Computed values

VSi2 on Si(001), with segregated Zn; r2SCAN; interface energy 1.69 J/m²
tetragonal ZrO<sub>2</sub> (101) covered by hexagonal InN (0001)A; r²SCAN+rVV10; work of separation 2.20 J/m²; shortest distance across 2.06 Å
β-(Al<sub>0.25</sub>Ga<sub>0.75</sub>)<sub>2</sub>O<sub>3</sub>/β-AlGaO<sub>3</sub> interface on β-Ga<sub>2</sub>O<sub>3</sub>(010); a dielectric-dependent hybrid+SOC; electron barrier from the first layer into the second 0.598 eV; theoretical first layer's gap 5.440 eV; theoretical second layer's gap 6.116 eV
largely disordered La on amorphous Al2O3 with 7 O/nm² between them; r²SCAN with HSE06 band edges (remark: a learned potential made the glass; doubtful); hole barrier 5.328 eV
Fd-3m C(100) on Fm-3m Rh(100); r²SCAN+rVV10 (remark: this method missed its lab check); electronic permittivity of the film along the normal 5.88
amorphous Hf<sub>0.6</sub>P<sub>0.4</sub>O<sub>2.2</sub>/Si interface; r2SCAN (remark: a learned potential made the glass; this method failed its lab check); insulator density 5.440 g/cm³; insulator's optical permittivity 2.967
chalcopyrite MgGeP<sub>2</sub> (100)/chalcopyrite MgGeAs<sub>2</sub> (100), coincidence cell 3; r²SCAN+rVV10 with HSE06 band edges (remark: not checked against measurements); valence offset (film less substrate) -0.49 eV; conduction offset (film less substrate) 0.09 eV
monolayer ZrSe<sub>3</sub> stacked on monolayer InSe; r²SCAN+rVV10 with HSE06 band edges; electron barrier from the lower sheet into the upper -0.479 eV
Ge (100)–Y<sub>5</sub>Si<sub>3</sub> interface; r²SCAN with HSE06 band edges; electron barrier 0.22 eV; hole barrier 0.44 eV
amorphous ZrO<sub>2</sub>/crystalline Ta<sub>3</sub>Zn interface; r2SCAN (remark: a learned potential made the glass); work function of the parted electrode 4.398 eV; unrelaxed work of separation 3.653 J/m²
Ba on diamond(110); r2SCAN; interface energy 3.61 J/m²
ZnSSe (Se fraction 0.8125)/Ge interface on GaAs(110); HSE06+SOC; hole barrier from the first layer into the second -1.621 eV; theoretical first layer's gap 2.358 eV; theoretical second layer's gap 0.711 eV